DFT results

[r2SCAN+rVV10] trigonal Na6LiBa2 (space group P-3m1, trigonal): mass density = 1.83 g/cc, ΔE vs. competing phases = 28 meV atom⁻¹, cohesive energy = 1.41 eV/atom, density of states at the Fermi energy = 0.52 per eV per atom
[hybrid DFT (HSE06)] trigonal BiInTe (space group P-3m1, trigonal): mass density = 6.60 g/cc, ΔE vs. competing phases = 27 meV atom⁻¹
[DFT (r2SCAN)] tetragonal ordered Ga0.5Al0.5P (space group P-4m2, tetragonal): mass density = 3.23 g/cc, ΔE vs. competing phases = 4 meV atom⁻¹, cohesive energy = 3.93 eV/atom
[DFT (r2SCAN)] chalcopyrite ZnGeAs2: mass density = 5.29 g/cc, ΔE vs. competing phases = -61 meV atom⁻¹, cohesive energy = 2.99 eV/atom; vs observed: density 5.32 g/cm³ (chalcopyrite)
[r2SCAN+rVV10] NbS3-I (space group P-1): mass density = 4.09 g/cc, ΔE vs. competing phases = 21 meV atom⁻¹, cohesive energy = 4.95 eV/atom; vs observed: density 4.143 g/cm³ (distorted ZrSe3 type)
[DFT (r2SCAN)] tetragonal YAg8 (space group I4/mmm, tetragonal): mass density = 9.44 g/cc, ΔE vs. competing phases = 78 meV atom⁻¹, cohesive energy = 3.05 eV/atom, density of states at the Fermi energy = 0.33 per eV per atom
[DFT (r2SCAN)] NaCl-type NdSb: mass density = 6.74 g/cc, density of states at the Fermi energy = 0.112 per eV per atom
[DFT (r2SCAN)] cubic ZrNb3Si4 (space group Pm-3m, cubic), treated as non-magnetic: mass density = 5.70 g/cc, cohesive energy = 5.80 eV/atom, density of states at the Fermi energy = 0.601 per eV per atom
[DFT (r2SCAN)] monoclinic BaGdCl5 (space group C2/c, monoclinic): mass density = 4.28 g/cc, ΔE vs. competing phases = 1 meV atom⁻¹, cohesive energy = 4.56 eV/atom
[r2SCAN+D4] trigonal SbSe (space group P-3m1, trigonal): mass density = 5.90 g/cc, ΔE vs. competing phases = 23 meV atom⁻¹, density of states at the Fermi energy = 0.03 per eV per atom
[DFT (r2SCAN)] hexagonal SrRh6As4 (space group P-6m2, hexagonal): mass density = 9.58 g/cc, ΔE vs. competing phases = 15 meV atom⁻¹, cohesive energy = 4.85 eV/atom, density of states at the Fermi energy = 0.48 per eV per atom
[DFT (r2SCAN)] Gd2GeB2O8 (space group P21/c): mass density = 6.38 g/cc, ΔE vs. competing phases = 107 meV atom⁻¹, cohesive energy = 6.48 eV/atom
[r2SCAN+rVV10] monoclinic Ag2GaTe3 (space group Cc, monoclinic): mass density = 6.11 g/cc, ΔE vs. competing phases = 49 meV atom⁻¹, cohesive energy = 2.97 eV/atom, density of states at the Fermi energy = 0.49 per eV per atom
[DFT (r2SCAN)] rhombohedral ordered MgSe0.5S0.5 (space group R-3m, rhombohedral): mass density = 3.48 g/cc, ΔE vs. competing phases = 19 meV atom⁻¹, cohesive energy = 3.78 eV/atom
[r2SCAN+rVV10] orthorhombic C4N4Te (space group P2_12_12_1, orthorhombic): mass density = 2.71 g/cc, ΔE vs. competing phases = 544 meV atom⁻¹, cohesive energy = 5.31 eV/atom
[DFT (r2SCAN)] orthorhombic RaSc2O4 (space group Pnma, orthorhombic): mass density = 6.48 g/cc, ΔE vs. competing phases = 101 meV atom⁻¹, cohesive energy = 6.42 eV/atom
[r2SCAN+rVV10] monoclinic BaTi5O11 (space group P2_1/c, monoclinic): mass density = 4.60 g/cc, ΔE vs. competing phases = 2 meV atom⁻¹, cohesive energy = 6.85 eV/atom; vs observed: density 4.58 g/cm³ (monoclinic, X-ray density, X-ray diffraction)
[DFT (r2SCAN)] cubic V3Co20B6 (space group Fm-3m, cubic): mass density = 8.30 g/cc, ΔE vs. competing phases = 66 meV atom⁻¹, cohesive energy = 5.21 eV/atom, density of states at the Fermi energy = 0.79 per eV per atom
[DFT (r2SCAN)] orthorhombic Nb4V3 (space group Fmmm, orthorhombic), treated as non-magnetic: mass density = 7.77 g/cc, cohesive energy = 5.65 eV/atom, density of states at the Fermi energy = 1.278 per eV per atom
[r2SCAN+rVV10] monoclinic ordered CuAlSe1.5S0.5 (space group C2, monoclinic): mass density = 4.55 g/cc, ΔE vs. competing phases = 4 meV atom⁻¹, cohesive energy = 4.16 eV/atom
[DFT-PBEsol] monoclinic HfTiC (space group C2/m, monoclinic): mass density = 9.05 g/cc, ΔE vs. competing phases = 62 meV atom⁻¹, density of states at the Fermi energy = 0.63 per eV per atom
[r2SCAN+U] ilmenite-type CuVO3 (space group R-3, rhombohedral): mass density = 5.35 g/cc, ΔE vs. competing phases = 15 meV atom⁻¹
[DFT (r2SCAN)] Bi2Ti4O11 (space group C2/c): mass density = 6.24 g/cc, ΔE vs. competing phases = -5 meV atom⁻¹, cohesive energy = 5.96 eV/atom; vs observed: density 6.1 g/cm³ (single crystal, pycnometric)
[r2SCAN+rVV10] rhombohedral InGeTe3 (space group R-3, rhombohedral): mass density = 5.95 g/cc, ΔE vs. competing phases = -26 meV atom⁻¹, cohesive energy = 3.11 eV/atom